Calculated properties

Q: What does r2SCAN with HSE06 band edges give for B on O's site in ferroelectric LiNbO3 (R3c) (in the growth that favours it most, with chemical potentials relative to the elements of -1.21 eV for B and -3.56 eV for O) (remark: an unsure finite-size correction; not checked against measurements)?
A: The formation energy with Fermi level at valence band top (charge +5) is -15.54 eV and the formation energy with Fermi level in mid gap is -2.96 eV.

Task: estimate the r2SCAN+rVV10 with HSE06 band edges result for interstitial Cr in zinc-blende GaSb (F-43m) (in the growth that favours it most, with chemical potentials relative to the elements of -0.08 eV for Cr) (remark: an unsure finite-size correction; a lower state may be missing; the defect may not keep this charge in a larger cell; not checked against measurements).
Answer: formation energy with Fermi level at valence band top (charge +2) 1.48 eV

Q: What does r2SCAN with HSE06 band edges give for a scandium substitutional on cerium in ceria (CeO2) (Fm-3m) (best-case growth conditions for incorporation, μ_Sc = -8.01 eV and μ_Ce = -8.97 eV with the elemental standard states as zero) (remark: not checked against measurements)?
A: The formation energy with Fermi level at valence band top (charge +2) is -0.03 eV, the formation energy with Fermi level at valence band top (charge +1) is 0.89 eV, the formation energy with Fermi level at valence band top (charge 0) is 2.64 eV, the formation energy with Fermi level at valence band top (charge -1) is 3.32 eV and the formation energy with Fermi level in mid gap is 1.50 eV.

Q: What does r2SCAN with HSE06 band edges give for interstitial fluorine in α-alumina (R-3c) (growth conditions chosen to minimise the dopant's formation energy, F chemical potential -2.96 eV referenced to the element) (remark: a lower state may be missing; not checked against measurements)?
A: The formation energy with Fermi level at valence band top (charge +2) is 1.95 eV, the formation energy with Fermi level at valence band top (charge +1) is 3.08 eV, the formation energy with Fermi level at valence band top (charge 0) is 6.10 eV, the formation energy with Fermi level at valence band top (charge -1) is 8.30 eV and the formation energy with Fermi level in mid gap is 4.24 eV.

Q: What does r2SCAN with HSE06 band edges + a polaron self-interaction correction give for a beryllium substitutional on scandium in ScAl7N8 (Cm) (ordered phase of the alloy, optimal growth conditions for incorporation, chemical potentials of -1.33 eV (Be) and -3.33 eV (Sc) relative to their elemental references) (remark: the host itself is unstable; the chemical potentials are unsure; not checked against measurements)?
A: The formation energy with Fermi level at valence band top (charge 0) is 0.90 eV.

Q: What does r2SCAN with HSE06 band edges + a hydrogenic model with r2SCAN's band mass give for interstitial Al in diamond cubic Si (Fd-3m) (in the growth that favours it most, with chemical potentials relative to the elements of 0 eV for Al) (remark: a lower state may be missing; not checked against measurements)?
A: The formation energy with Fermi level at valence band top (charge 0) is 3.33 eV.

Task: estimate the r2SCAN with HSE06 band edges result for a tin substitutional on carbon in 3C-silicon carbide (best-case growth conditions for incorporation, μ_Sn = 0 eV and μ_C = -0.59 eV with the elemental standard states as zero) (remark: not converged with the cell's size; the defect may not keep this charge in a larger cell; an unsure finite-size correction; not checked against measurements).
Answer: formation energy with Fermi level at valence band top (charge +4) 6.03 eV

Task: estimate the r2SCAN with HSE06 band edges result for an erbium substitutional on hafnium in HZO (HfZrO4) (P-1) (ordered phase of the alloy, optimal growth conditions for incorporation, chemical potentials of -8.1 eV (Er) and -9.21 eV (Hf) relative to their elemental references) (remark: the guest's 4f shell is frozen; not checked against measurements).
Answer: formation energy with Fermi level at valence band top (charge +1) 1.21 eV, formation energy with Fermi level at valence band top (charge -1) 2.62 eV and formation energy with Fermi level in mid gap -0.07 eV

Task: estimate the r2SCAN with HSE06 band edges result for Au on Si's site in zinc-blende GeSi (F-43m) (in the growth that favours it most, with chemical potentials relative to the elements of -0.02 eV for Au and 0 eV for Si) (remark: not checked against measurements).
Answer: formation energy with Fermi level at valence band top (charge 0) 1.63 eV, formation energy with Fermi level at valence band top (charge -1) 2.30 eV, formation energy with Fermi level at valence band top (charge -3) 5.37 eV and formation energy with Fermi level in mid gap 1.63 eV

Q: What does r2SCAN with HSE06 band edges give for interstitial carbon in rhombohedral barium titanate (growth conditions chosen to minimise the dopant's formation energy, C chemical potential 0 eV referenced to the element) (remark: a lower state may be missing; not checked against measurements)?
A: The formation energy with Fermi level at valence band top (charge -2) is 11.87 eV and the formation energy with Fermi level in mid gap is 1.87 eV.

Task: estimate the r2SCAN with HSE06 band edges result for a tantalum substitutional on yttrium in cubic yttrium oxide (Ia-3) (substituting at Wyckoff site 24d with 6 O around it at a mean 2.28 Å, best-case growth environment for doping, Ta and Y chemical potentials 0 and -2.59 eV versus their elemental reservoirs) (remark: not checked against measurements).
Answer: formation energy with Fermi level at valence band top (charge +2) -7.15 eV, formation energy with Fermi level at valence band top (charge +1) -2.52 eV, formation energy with Fermi level at valence band top (charge 0) 2.09 eV, formation energy with Fermi level at valence band top (charge -1) 7.24 eV, formation energy with Fermi level at valence band top (charge -2) 12.92 eV and formation energy with Fermi level in mid gap -1.49 eV

Task: estimate the r2SCAN with HSE06 band edges + a hydrogenic model with r2SCAN's band mass result for a phosphorus substitutional on silicon in GeSi3 (P-4m2) (chemically ordered alloy, 1c position with a first shell of 4 Si at a mean radius of 2.36 Å, growth most favourable to this defect, μ − μ_element = -0.36 eV for P and 0 eV for Si) (remark: not checked against measurements).
Answer: formation energy with Fermi level at valence band top (charge 0) 0.76 eV

Task: estimate the r2SCAN with HSE06 band edges result for C on O's site in tetragonal PbTiO3 (P4mm) (on the 2c site with 2 Ti neighbours at a mean 1.97 Å, in the growth that favours it most, with chemical potentials relative to the elements of 0 eV for C and -2.69 eV for O) (remark: not checked against measurements).
Answer: formation energy with Fermi level at valence band top (charge -2) 8.19 eV

Task: estimate the r2SCAN with HSE06 band edges result for a cadmium substitutional on hafnium in baddeleyite-type hafnium oxide (best-case growth conditions for incorporation, μ_Cd = -1.42 eV and μ_Hf = -9.21 eV with the elemental standard states as zero) (remark: not checked against measurements).
Answer: formation energy with Fermi level at valence band top (charge 0) 3.83 eV, formation energy with Fermi level at valence band top (charge -2) 5.91 eV and formation energy with Fermi level in mid gap 0.23 eV

Q: What does r2SCAN+rVV10 with HSE06 band edges give for a lithium substitutional on tungsten in 2H-tungsten diselenide (P6_3/mmc) (best-case growth conditions for incorporation, μ_Li = -2.13 eV and μ_W = -1.83 eV with the elemental standard states as zero) (remark: a lower state may be missing; not checked against measurements)?
A: The formation energy with Fermi level at valence band top (charge 0) is 3.31 eV, the formation energy with Fermi level at valence band top (charge -1) is 3.82 eV and the formation energy with Fermi level in mid gap is 3.07 eV.

Task: estimate the r2SCAN with HSE06 band edges result for a phosphorus substitutional on titanium in anatase (titanium dioxide) (best-case growth conditions for incorporation, μ_P = 0 eV and μ_Ti = -3.21 eV with the elemental standard states as zero) (remark: not checked against measurements).
Answer: formation energy with Fermi level at valence band top (charge +1) -1.35 eV, formation energy with Fermi level at valence band top (charge -1) 6.59 eV and formation energy with Fermi level in mid gap 0.46 eV

Task: estimate the r2SCAN with HSE06 band edges result for ruthenium at a substitutional site in carbon (C) (Fd-3m) (best-case growth conditions for incorporation, μ_Ru = 0 eV and μ_C = 0.12 eV with the elemental standard states as zero) (remark: not converged with the cell's size; not checked against measurements).
Answer: formation energy with Fermi level at valence band top (charge +1) 8.86 eV, formation energy with Fermi level at valence band top (charge 0) 9.21 eV, formation energy with Fermi level at valence band top (charge -1) 14.18 eV and formation energy with Fermi level in mid gap 9.21 eV

Q: What does r2SCAN with HSE06 band edges + a hydrogenic model with r2SCAN's band mass give for interstitial Na in MgO (Fm-3m) (in the growth that favours it most, with chemical potentials relative to the elements of 0 eV for Na) (remark: a lower state may be missing; not checked against measurements)?
A: The formation energy with Fermi level at valence band top (charge 0) is 9.56 eV.

Task: estimate the r2SCAN with HSE06 band edges result for Se on N's site in wurtzite GaN (P63mc) (in the growth that favours it most, with chemical potentials relative to the elements of -1.11 eV for Se and -1.03 eV for N) (remark: not converged with the cell's size; not checked against measurements).
Answer: formation energy with Fermi level at valence band top (charge +1) 0.29 eV and formation energy with Fermi level in mid gap 1.89 eV

Q: What does r2SCAN with HSE06 band edges give for B on O's site in MgAl2O4 spinel (Fd-3m) (in the growth that favours it most, with chemical potentials relative to the elements of -0.19 eV for B and -5.61 eV for O) (remark: not checked against measurements)?
A: The formation energy with Fermi level at valence band top (charge +2) is -2.38 eV, the formation energy with Fermi level at valence band top (charge 0) is 5.80 eV, the formation energy with Fermi level at valence band top (charge -1) is 11.27 eV and the formation energy with Fermi level at valence band top (charge -2) is 17.55 eV.

Q: What does r2SCAN+rVV10 with HSE06 band edges + a hydrogenic model with r2SCAN's band mass give for a magnesium substitutional on aluminum in In3AlAs4 (P-43m) (ordered phase of the alloy, optimal growth conditions for incorporation, chemical potentials of -1.26 eV (Mg) and -1.15 eV (Al) relative to their elemental references) (remark: not checked against measurements)?
A: The formation energy with Fermi level at valence band top (charge 0) is 0.91 eV.

Task: estimate the r2SCAN with HSE06 band edges result for interstitial B in α-quartz GeO2 (P3121) (in the growth that favours it most, with chemical potentials relative to the elements of -2.39 eV for B) (remark: a lower state may be missing; not checked against measurements).
Answer: formation energy with Fermi level at valence band top (charge +2) -3.39 eV and formation energy with Fermi level at valence band top (charge -1) 8.33 eV

Task: estimate the r2SCAN+rVV10 with HSE06 band edges result for N on S's site in 2H-MoS2 (P63/mmc) (in the growth that favours it most, with chemical potentials relative to the elements of -1.03 eV for N and -1.38 eV for S) (remark: not checked against measurements).
Answer: formation energy with Fermi level at valence band top (charge 0) 1.79 eV, formation energy with Fermi level at valence band top (charge -1) 1.94 eV and formation energy with Fermi level in mid gap 1.20 eV

Q: What does r2SCAN with HSE06 band edges give for interstitial Pd in α-quartz SiO2 (P3221) (in the growth that favours it most, with chemical potentials relative to the elements of 0 eV for Pd) (remark: a lower state may be missing; an unsure finite-size correction; not checked against measurements)?
A: The formation energy with Fermi level at valence band top (charge +3) is -1.09 eV and the formation energy with Fermi level at valence band top (charge +2) is -1.59 eV.

Task: estimate the r2SCAN+rVV10 with HSE06 band edges result for an antimony substitutional on selenium in cristobalite-like germanium diselenide (I-42d) (best-case growth conditions for incorporation, μ_Sb = -0.09 eV and μ_Se = -0.42 eV with the elemental standard states as zero) (remark: not checked against measurements).
Answer: formation energy with Fermi level at valence band top (charge +1) 0.26 eV, formation energy with Fermi level at valence band top (charge 0) 1.02 eV, formation energy with Fermi level at valence band top (charge -1) 2.61 eV and formation energy with Fermi level in mid gap 1.02 eV

Task: estimate the r2SCAN with HSE06 band edges result for an antimony substitutional on yttrium in YAG garnet (best-case growth conditions for incorporation, μ_Sb = -0.47 eV and μ_Y = -6.94 eV with the elemental standard states as zero) (remark: not checked against measurements).
Answer: formation energy with Fermi level at valence band top (charge +2) -3.43 eV, formation energy with Fermi level at valence band top (charge +1) -1.07 eV, formation energy with Fermi level at valence band top (charge 0) 1.35 eV and formation energy with Fermi level in mid gap 1.35 eV

Q: What does DFT-HSE06 give for interstitial silver in B-tantalum pentoxide (each chemical potential set to the energy per atom of the pure element) (remark: a lower state may be missing; an unsure finite-size correction; not checked against measurements)?
A: The formation energy with Fermi level at valence band top (charge +5) is -3.89 eV.

Q: What does r2SCAN with HSE06 band edges + a hydrogenic model with r2SCAN's band mass give for Cl on O's site in wurtzite ZnO (P63mc) (in the growth that favours it most, with chemical potentials relative to the elements of -2.07 eV for Cl and -3.28 eV for O) (remark: not converged with the cell's size; not checked against measurements)?
A: The formation energy with Fermi level at valence band top (charge 0) is 0.75 eV.

Q: What does r2SCAN with HSE06 band edges give for an arsenic substitutional on oxygen in zircon-type ZrSiO4 (best-case growth conditions for incorporation, μ_As = 0 eV and μ_O = -4.3 eV with the elemental standard states as zero) (remark: not checked against measurements)?
A: The formation energy with Fermi level at valence band top (charge +2) is -0.58 eV, the formation energy with Fermi level at valence band top (charge +1) is 2.12 eV, the formation energy with Fermi level at valence band top (charge 0) is 5.36 eV, the formation energy with Fermi level at valence band top (charge -1) is 9.48 eV and the formation energy with Fermi level in mid gap is 5.35 eV.

Task: estimate the r2SCAN+rVV10 with HSE06 band edges result for interstitial Ta in zinc-blende InAs (F-43m) (in the growth that favours it most, with chemical potentials relative to the elements of -0.6 eV for Ta) (remark: a lower state may be missing; the defect may not keep this charge in a larger cell; an unsure finite-size correction; not checked against measurements).
Answer: formation energy with Fermi level at valence band top (charge +5) 3.13 eV

Task: estimate the r2SCAN with HSE06 band edges result for P on O's site in ferroelectric LiTaO3 (R3c) (in the growth that favours it most, with chemical potentials relative to the elements of -0.2 eV for P and -3.63 eV for O) (remark: not checked against measurements).
Answer: formation energy with Fermi level at valence band top (charge +5) -13.75 eV, formation energy with Fermi level at valence band top (charge +4) -10.66 eV, formation energy with Fermi level at valence band top (charge +3) -7.59 eV, formation energy with Fermi level at valence band top (charge +2) -3.04 eV, formation energy with Fermi level at valence band top (charge +1) 0.39 eV and formation energy with Fermi level at valence band top (charge 0) 4.47 eV

Q: What does r2SCAN with HSE06 band edges give for a selenium substitutional on nitrogen in β-silicon nitride (2c Wyckoff site, 3-fold coordinated by silicon at 1.73 Å on average, optimal growth conditions for incorporation, selenium and nitrogen chemical potentials of -0.77 and -2.23 eV relative to the pure elements) (remark: not converged with the cell's size; not checked against measurements)?
A: The formation energy with Fermi level at valence band top (charge +2) is 1.12 eV, the formation energy with Fermi level at valence band top (charge +1) is 1.65 eV, the formation energy with Fermi level at valence band top (charge 0) is 5.54 eV, the formation energy with Fermi level at valence band top (charge -1) is 9.24 eV and the formation energy with Fermi level in mid gap is 4.53 eV.